When MoW2N3 (#8) is calculated with DFT-PBEsol, the lowest optical phonon at the zone centre (negative if imaginary) is 130.8 cm⁻¹.